r²SCAN+rVV10 run on TlInSe2 (I-42d, No. 122) finished: calculated band gap = 2.01 eV; vs observed: TlInSe2 (I4/mcm): band gap = 1.2 eV (indirect)
r²SCAN run on Ir6CdSn2B3 (P-62m, No. 189) finished: volume per atom = 14.9 Å³/atom
r²SCAN run on AgHgCdTe3(010) surface (C2/m, No. 12) finished: surface energy per unit area = 0.19 J m-2
HSE06 (on a learned potential's structures, which DFT didn't relax again where its forces were small, with any size correction from that potential's own relaxations, and in HSE06's lattice) run on ilmenite MgSnO3, ion: Cu, by: interstitial, directions: 1 finished: Em (Cu_i, lowest-barrier path, HSE06) = 1.25 eV
LDA run on Mo2Os3Si (P63/mmc) finished: modulus of rigidity = 96 GPa, modulus of elasticity = 262 GPa
r²SCAN run on NaFe10Co12Bi2 (Pmma) (remark: the magnetic order is undecided) finished: maximum local moment m_max = 3.09 μ_B, magnetization = 1.71 T, Fermi-level spin polarization magnitude = 1 %, magnetic energy difference ΔE = E_other − EFM (lowest-energy other order) = 0.0 meV per magnetic atom
r²SCAN run on PdPt5 (Cmmm, No. 65) finished: maximum local moment m_max = 0.20 μ_B, magnetization = 0.13 T, Fermi-level spin polarization magnitude = 16 %
r²SCAN run on ordered LiCuHg0.5Zn0.5SnS4 (P-4, No. 81) finished: modulus of rigidity = 22 GPa, modulus of elasticity = 59 GPa
r²SCAN run on NaCa11Mg32Rh16 (P4mm) finished: crystallographic density Dx = 4.05 g/cm³, formation energy with respect to competing phases = 41 meV per atom, atomisation energy per atom = 3.11 eV per atom, density of states at the Fermi level = 0.41 per eV per atom
r²SCAN run on Bi4AuMo2ReO16(100) surface (P1, No. 1), on: cation finished: adsorption energy E_ads of H2O on a surface metal or metalloid cation = -1.77 eV, adsorption energy E_ads of NH3 on a surface metal or metalloid cation = -2.37 eV, cation-site adsorption energy of H2O relative to that of NH3 = 0.60 eV
HSE06 run on Na2Si4O9 (P-1, No. 2) finished: calculated smallest direct band-gap energy Eg,dir = 6.53 eV
r²SCAN+rVV10 run on ordered Mg0.5Zn0.5O (R-3m, No. 166) finished: volume per atom = 9.4 Å³/atom
GGA-PBEsol run on La11Cr4ThN20 (P4, No. 75) finished: crystallographic density Dx = 7.26 g/cm³, formation energy with respect to competing phases = 2 meV per atom, density of states at the Fermi level = 0.20 per eV per atom
r²SCAN+rVV10 run on IrAsSe (R-3, No. 148) finished: volume per atom = 17.6 Å³/atom
r²SCAN run on Hf3Pd2Te (I4/mmm, No. 139) finished: crystallographic density Dx = 10.35 g/cm³, formation energy with respect to competing phases = 183 meV per atom, atomisation energy per atom = 5.47 eV per atom, density of states at the Fermi level = 0.57 per eV per atom
r²SCAN run on La3Ga5NbO14 (C2), (100) surface (remark: with the H2O split) finished: adsorption energy E_ads of H2O on a surface metal or metalloid cation = -1.50 eV, cation-site adsorption energy of CO relative to that of H2O = 1.15 eV